Cu6TiIn in No. 11 ((2,2) superlattice) was studied in r2SCAN meta-GGA, where its average distance from Ti to its 12 nearest neighbors equals 2.637 angstrom and its average distance from In to its 12 nearest neighbors equals 2.691 angstrom.